Computed values

| Crystal | Space group | Method | Result |
|---|---|---|---|
| α-CsPbCl3 | - | HSE06 hybrid DFT | electronic contribution to the dielectric constant 3.52; optical index n 1.88; birefringence magnitude 0.000; reflectance R (hν < E_g) 0.093; electronic polarizability volume 19.4 Å³ per formula unit |
| Ba4CoRe2O12 | R-3m, No. 166 | r²SCAN+U and HSE06 | electronic contribution to the dielectric constant 4.57; ε_0 − ε_∞ 17.5; optical index n 2.14; birefringence magnitude 0.045; reflectance R (hν < E_g) 0.131; electronic polarizability volume 34.0 Å³ per formula unit |
| Mg6MnO8 | Fm-3m | HSE06 hybrid DFT | electronic contribution to the dielectric constant 3.33; optical index n 1.82; birefringence magnitude 0.000; reflectance R (hν < E_g) 0.085; electronic polarizability volume 15.3 Å³ per formula unit |
| ZrGeF6 | P2/c, No. 13 | r²SCAN and r²SCAN+rVV10 | electronic contribution to the dielectric constant 2.88; ε_0 − ε_∞ 34.9; optical index n 1.70; birefringence magnitude 0.099; reflectance R (hν < E_g) 0.067; electronic polarizability volume 9.57 Å³ per formula unit |